{"formula": "GdRuO4", "sg": "#29", "xc": "HSE06", "calculated bandgap [eV]": 2.62}
{"formula": "K2TlBi2F10", "sg": "#83", "xc": "HSE06", "calculated bandgap [eV]": 3.23}